{"compound": "cubic Nb3ZrN4(100)", "space_group": "Pm-3m", "method": "DFT-r2SCAN", "surface energy γ [J/m^2]": 1.29}
{"compound": "Sr2F5", "space_group": "Ibam", "system": "(010) surface", "method": "DFT-r2SCAN", "surface energy γ [J/m^2]": 0.43}
{"compound": "monoclinic Sc6CAs2(100)", "space_group": "P21/c", "method": "DFT-r2SCAN", "surface energy γ [J/m^2]": 1.13}
{"compound": "triclinic HfTe4Cl6(011)", "space_group": "P-1", "method": "r²SCAN+rVV10", "surface energy γ [J/m^2]": 0.19}